* Al4Si2Y3 (space group P-62m): r2SCAN formation energy from the elements -0.6 eV atom⁻¹